Computed values

At the rev-vdW-DF2 level, AlClF* on Al/Ir-terminated IrAl(110) shows a net Bader charge on the adsorbate of 0.42 e, a work function change on adsorption (one adsorbate per 1.02 nm²) of 0.46 eV and a highest harmonic wavenumber of the adsorbate of 571 cm-1.

At the r2SCAN level, the bcc Nb Σ11[1-10](113) symmetric tilt GB shows a radius of the largest interstitial hole, to the nearest nucleus of 2.32 Å.

At the optB88-vdW//r2SCAN+rVV10 level, RuO4 adsorbed on a full inhibitor layer of butyltrihydroxysilane (bound by Si(nBu)(OH)3 + NH2* → SiC4H11O3* + NH3; 3.4 per nm²) on amorphous Si3N4 with 4.3 NH2 and 4.3 NH per 100 Å² of surface (slab cell with a surface area of 1.16 nm²) (remark: not checked against measurements; one patch of a glass that a learned potential made; the slab has a lower form) shows a molecular adsorption energy (negative if bound) of -0.53 eV.

At the scalar-relativistic Hartree-Fock level, an isolated pair of neutral Cd and Tl atoms (lowest electronic state found, relative to the separate atoms) (remark: not checked against measurements; lacks spin-orbit coupling, which matters here) shows an interaction energy (2 Å apart) of 6.167 eV, an interaction energy (2.2 Å apart) of 2.952 eV, an interaction energy (2.4 Å apart) of 1.428 eV, an interaction energy (2.6 Å apart) of 0.693 eV and an interaction energy (2.8 Å apart) of 0.335 eV.

At the harmonic transition-state theory on optB88-vdW//rev-vdW-DF2 level, the surface reaction HF(ads) → F(ads) + H(ads) on Ru(0001) (remark: the same calculation in rev-vdW-DF2 missed its lab check on barriers) shows a log10 of the forward rate constant in s⁻¹ (200 °C) of 9.4, a log10 of the forward rate constant in s⁻¹ (300 °C) of 9.8, a log10 of the forward rate constant in s⁻¹ (400 °C) of 10.1, a log10 of the backward rate constant in s⁻¹ (300 °C, per site at unit coverages) of 3.7 and a log10 of the reaction probability per collision from the gas (300 °C) of -2.2.

According to HSE06 on r2SCAN geometries, a Zn atom (bonded to 4 O; 3.07 Å from the defect) at an O vacancy (charge +2; the missing O was bonded to 1 In, 1 Ga and 1 Zn; nearest metals In at 1.8 Å, Zn at 2.1 Å, Ga at 2.5 Å, Zn at 2.8 Å and Zn at 3.1 Å) in low-density non-crystalline InGaZnO4 (mass density 5.24 g/cm³) (remark: such values missed their lab check; a learned potential made the glass; includes a lasting rearrangement of the glass; the sign means little, as η is near 1) has a quadrupole coupling C_Q of ⁶⁷Zn of 26.1 MHz.

According to r2SCAN, indium incorporated on the yttrium sublattice in rhombohedral YOF has a Bader charge of the In atom (defect charge 0) of 2.02 e and a Bader charge of the In atom (defect charge -2) of 0.87 e.

At the r2SCAN level, titanium diffusing interstitially in GaN (path: the lowest for long-range travel within one plane, charge +3) (remark: the supercell may bias an open shell's anisotropy; not checked against measurements) shows a lowest principal value of the saddle's elastic dipole less the ground state's orientation average (positive if it expands the crystal) of -3.9 eV, a middle principal value of the saddle's elastic dipole less the ground state's orientation average (positive if it expands the crystal) of 6.5 eV and a highest principal value of the saddle's elastic dipole less the ground state's orientation average (positive if it expands the crystal) of 12.3 eV.

At the ωB97M-V//ωB97X-D3(BJ) level, gaseous FeCp(CO)⁺ (quintet, cation of: carbonyl(cyclopentadienyl)iron) (remark: the singlet is spin-contaminated, so the true gap may differ much; a ground state's spin is unsure) shows an electronic energy of the singlet relative to the quintet of 0.59 eV.

According to detailed balance with unit sticking on r2SCAN+rVV10//rev-vdW-DF2, CH2CCH2 adsorbed on Al-terminated RuAl(100) (remark: the same calculation in rev-vdW-DF2 missed its lab check on binding energies) has a log10 of the desorption rate constant in s⁻¹ (200 °C) of -0.3, a log10 of the desorption rate constant in s⁻¹ (300 °C) of 2.8 and a log10 of the desorption rate constant in s⁻¹ (400 °C) of 4.9.

At the scalar-relativistic LDA level, a neutral Ca atom interacting with a neutral Rh atom in vacuum (lowest electronic state found, head-on collision, vs. center-of-mass energy) (remark: not checked against measurements) shows a distance of closest approach (at 1 eV) of 1.565 Å, a distance of closest approach (at 3 eV) of 1.516 Å, a distance of closest approach (at 10 eV) of 1.402 Å, a distance of closest approach (at 30 eV) of 1.237 Å, a distance of closest approach (at 100 eV) of 1.009 Å and a distance of closest approach (at 300 eV) of 0.800 Å.

At the HSE06-D3(BJ)//r2SCAN+rVV10 level, the reaction Mg* + NH3(g) → Mg(NH3)* at a top Mg atom (originally bonded to 5 Cl) on MgCl2 (10-14) surface (A = 1.56 nm² per surface cell) (remark: not checked against measurements) shows a reaction energy of the ligand's uptake of -1.12 eV.

According to ωB97M-V//ωB97X-D3(BJ), the gas-phase dissociation SiMeBr2 → SiMeBr + Br (remark: not checked against measurements) has a bond dissociation energy at 0 K of 2.48 eV.

At the HSE06 on r2SCAN geometries level, a Zn atom (bonded to 4 O; 3.66 Å from the defect) at interstitial H (charge +1; as a hydroxyl; nearest metals Ga at 2.4 Å, Ga at 2.7 Å, In at 2.7 Å, Zn at 2.8 Å and Ga at 2.9 Å) in amorphous In-Ga-Zn oxide (In:Ga:Zn = 2:3:1) (remark: such values missed their lab check; a learned potential made the glass) shows a quadrupole coupling C_Q of ⁶⁷Zn of 15.6 MHz.

According to LAK, CaAu [Cmcm, orthorhombic] (structure optimized with r2SCAN, axes chosen so that b > c > a) has a product ρλ of resistivity and mean free path (constant mean free path, along a) of 19.9 ×10⁻¹⁶ Ω m², a product ρλ of resistivity and mean free path (constant mean free path, along b) of 15.7 ×10⁻¹⁶ Ω m², a product ρλ of resistivity and mean free path (constant mean free path, along c) of 10.1 ×10⁻¹⁶ Ω m² and a product ρλ of resistivity and mean free path (constant mean free path, from the conductivity's mean over directions) of 14.1 ×10⁻¹⁶ Ω m².

At the r2SCAN level, oxygen vacancy (V_O) in amorphous indium gallium zinc oxide with In:Ga:Zn = 1:3:6 (independent structural model 8 with 154 atoms) (remark: a learned potential made the glass; not checked against measurements) shows a long-range migration barrier from the deepest site (charge +2) of 1.05 eV.